Calculated properties

Ti3TaAl2N2 [P-6m2] | r²SCAN | density of states within about 0.4 eV of the Fermi level: 0.418 states/eV per atom